Calculations on Hg₂TlCs₃Br₈ in P3̄m1 with r2SCAN+SOC yield a valence spin splitting of 0.00 meV, a valence spin splitting coefficient α of 0.00 eV Å, a conduction spin splitting of 0.00 meV and a conduction spin splitting coefficient α of 0.00 eV Å.

With r2SCAN meta-GGA, we obtain for AlAg₆Mg₂ in P4₂/mnm a mean Bader basin volume (Mg) of 5.9 Å³, a mean Bader basin volume (Ag) of 21.7 Å³ and a mean Bader basin volume (Al) of 11.9 Å³.

Calculations on C20H24Cd2Cl4N2O4 in P-1 with r2SCAN+rVV10 yield an elastic constant (C45) of 1.3 GPa, an elastic constant (C46) of -0.2 GPa and an elastic constant (C56) of -0.5 GPa.

Calculations on ordered Sc₂Mg₀.₅Zn₀.₅Rh in R3̄m with r2SCAN meta-GGA yield a nearest neighbours (Sc–Zn) of 2.79 Å, a nearest neighbours (Sc–Rh) of 2.82 Å and a nearest neighbours (Sc–Mg) of 2.89 Å.

With r2SCAN+rVV10, we obtain for Sr3ZnGa in Cmcm a states at the Fermi level of 0.63 per eV per atom.

With r2SCAN meta-GGA, we obtain for Y₁₀Ge₃Te₃ in P6̄2m a site moments (Ge) of -0.05 μB.

With r2SCAN+rVV10, we obtain for GaLiNaI₃ in P2₁/m a volume of 35.1 Å³/atom.

With r2SCAN meta-GGA, we obtain for ScNiAuZn in F-43m a mean Bader charge (Sc) of 1.61 e, a mean Bader charge (Ni) of -0.54 e, a mean Bader charge (Au) of -1.28 e and a mean Bader charge (Zn) of 0.21 e.

Calculations on HfV2 in I4/mmm with r2SCAN meta-GGA yield a colour CIELAB (L*) of 76, a colour CIELAB (a*) of 0.00, a colour CIELAB (b*) of 1 and a colour CIELAB (C*) of 1.

With r2SCAN meta-GGA, we obtain for Pt₃Rh₂Fe₃ in Immm an elastic constant (C11) of 306 GPa, an elastic constant (C12) of 197 GPa, an elastic constant (C13) of 190 GPa, an elastic constant (C22) of 288 GPa, an elastic constant (C23) of 166 GPa and an elastic constant (C33) of 288 GPa.

Calculations on AlFe₃Ta₂ in P6₃/mmc with r2SCAN meta-GGA yield a states at the Fermi level of 0.53 per eV per atom.

Calculations on Hf₂Y₂O₅S₂ in I4/mmm with HSE06 hybrid DFT yield a calculated band gap of 3.54 eV.